DFT results

r2SCAN+rVV10 gives (0001)-oriented wurtzite Al<sub>0.86</sub>Sc<sub>0.14</sub>N between short-circuited nitrogen-terminated NbN(111) electrodes (8 cation planes thick, ordered alloy with zigzag chains of the rarer cation, rock-salt NbN strained to fit the film, single domain, at the interface that the polarization points away from) (remark: not checked against measurements; an electrode reconstructed; an interface reacted; the film reconstructed here) an interfacial N–Nb contact density (N in the film, Nb in the electrode) of 8.2 per nm², a shortest N(film)–Nb(electrode) distance of 2.01 Å, an average N(film)–Nb(electrode) contact distance of 2.11 Å, an interfacial Sc–N contact density (Sc in the film, N in the electrode) of 3.3 per nm², a shortest Sc(film)–N(electrode) distance of 2.43 Å and an average Sc(film)–N(electrode) contact distance of 2.50 Å.